Calculated properties

When Co3PtAl4 (R3) is calculated with PBEsol+SOC (remark: doubtful: it includes the strain energy of another functional's geometry), the excess enthalpy over a mechanical mixture of P213 PtAl and P213 CoAl is 12.66 meV/atom.